formula, system, functional, remark, result
low-density amorphous structure of InGaZnO₄ at 5.24 grams per cubic centimetre, "O atom (bonded to 1 In, 1 Ga and 1 Zn at 1.86 to 2.11 Å), quenched sample no. 1, free of defects", HSE06 on r2SCAN geometries, such values missed their lab check; a learned potential made the glass, ¹⁷O quadrupolar coupling constant C_Q 5.00 MHz
CH₄/α-cristobalite SiO₂(101) with 4.9 F nm⁻², molecularly adsorbed at 0.61 per nm², r2SCAN+rVV10, -, "adsorbate charge state from Bader charge analysis (net charge, electron gain negative) 0.01 e; shift in the local vacuum level above the surface upon adsorption -0.05 eV"